{"formula": "hexagonal La2O3", "sg": "P-3m1", "case": "Ge on La's site, charge -2, spin 1/2, about C1 symmetry, nucleus: La with 7 O at 2.34 to 2.88 Å and 1 Ge at 3.25 Å, 3.25 Å from the atom with the most spin", "xc": "PBEsol on HSE06 geometries", "remark": "this charge is never the stable one; the isotropic part lacks core polarization", "¹³⁹La isotropic hyperfine coupling constant [MHz]": -5.65, "lanthanum-139 axial hyperfine parameter b (with A∥ = a + 2b) [MHz]": 1.01}